Computed values

| Crystal | Symmetry | System | Functional | Remark | Result |
|---|---|---|---|---|---|
| AsCa3La3P2S3 | Cm, no. 8 | - | PET-MAD-S 1.6 (machine-learned potential) | - | S-wave velocity of the polycrystalline material 3.033 km/s; Debye temperature from elastic constants 336.4 K |
| PtPdAgAl | P4mm | - | r2SCAN | - | resistivity–mean free path product in the basal plane 12.76 10⁻¹⁶ Ω m²; ρ_0λ along c 9.337 10⁻¹⁶ Ω m² |
| GeMgN4Y2 | I-42m, no. 121 | - | vdW-DF-cx | - | V/N 15.2 Å³/atom |
| AsPt5Si | P4/mmm, no. 123 | on the lattice of Ni5SiAs | PBEsol | without LO-TO splitting | ω_max(Γ) 452 cm⁻¹ |